We ran r2SCAN+rVV10 on C<sub>19</sub>H<sub>14</sub>N<sub>2</sub>O<sub>3</sub> in P-1 and found that its valence-band separation E<sub>v1</sub> − E<sub>v2</sub> is 0.00 eV.